Computed values

Calculations on the gas-phase dissociative electron attachment e⁻ + ZrCl2(NEt2) → ZrCl2 + NEt2⁻ with ωB97M-V//ωB97X-D3(BJ) (remark: not checked against measurements) yield a minimum energy thermochemically required for the reaction at 0 K of 3.42 eV.
Calculations on the gas-phase dissociative ionization e⁻ + n-Si4H10 → SiH3SiH2SiH2⁺ + SiH3 + 2 e⁻ (parent molecule: tetrasilane) with ωB97M-V//ωB97X-D3(BJ) (remark: not checked against measurements) yield a minimum energy thermochemically required for the reaction at 0 K of 9.96 eV.